Calculated properties

wurtzite zinc monoxide, nearest-neighbor Li_Zn–V_Zn pair, charge -2, spin 1/2, about C1 symmetry, nucleus: Zn with 4 O at 1.95 to 1.97 Å, 1.97 Å from the atom with the most spin by r²SCAN on HSE06 geometries (remark: the isotropic part lacks core polarization) => a_iso(⁶⁷Zn) -23.0 MHz, axial hyperfine parameter b(⁶⁷Zn) (where A∥ = a + 2b) -2.35 MHz